First-principles data

alpha-strontium uranate, substitutional chlorine impurity at the oxygen site (10-fold site), 1 out of 16 by PBEsol+U -> net spin magnetisation per cell 1 μ_B, maximum local spin moment 0.433 μ_B
PtPd9Au2 (P4/mmm), Cu substituting for Pd (site 2 of 4), 1 in 18 by HSE06 hybrid DFT (remark: doubtful: the cells may differ in a second way, such as a distortion that only some of them made, so their differences needn't come from the stated change) -> average DOS within approximately ±0.4 eV of the Fermi level 0.872 states/eV per atom
Hg2STe (I-42d), (110) surface, 4.4 Å film by HSE06 hybrid DFT -> conduction band minimum below the vacuum level 3.71 eV
HfSn3O8 (P2), neutral O vacancy (site 1 of 4), 24-atom cell, from the pure elements by HSE06 hybrid DFT (remark: doubtful: it includes the strain energy of another functional's geometry) -> energy of formation 4.39 eV